formula & space group & functional & magnetisation μ₀M with spins free to rotate [T] & stabilization energy of the lowest collinear or noncollinear state relative to the ferromagnet [meV per magnetic atom] \\
\hline
Mn3Pd & P-4m2 & r²SCAN & 0.00 & 245 \\